1. Ba5Sn2Bi in Fmmm, lead dopant on a bismuth site (Pb_Bi), 1 in 4: PET-OMAD-S (machine-learned potential) substitutional energy 0.86 eV
2. RbScTe2 in R-3m, antimony dopant on a tellurium site (Sb_Te), 1 in 14: HSE06 calculated largest energy gap near the Fermi level 1.335 eV, calculated gap between the highest occupied and lowest unoccupied levels 0.000 eV
3. MgYAl4 in Immm, (100) surface plane, 11.2 Å film: MS-B86bl work function 3.93 eV
4. bismuth indate in Pna21, (010) surface plane, 5.6 Å film: HSEsol calculated E_gap 3.85 eV